Calculated properties

hexagonal chromium aluminum nitride Cr<sub>4</sub>AlN<sub>3</sub> (space group P6<sub>3</sub>/mmc) by PBEsol+DMFT → largest lasting moment of a d shell in the paramagnet 2.762 μB, largest instantaneous moment of a d shell 3.027 μB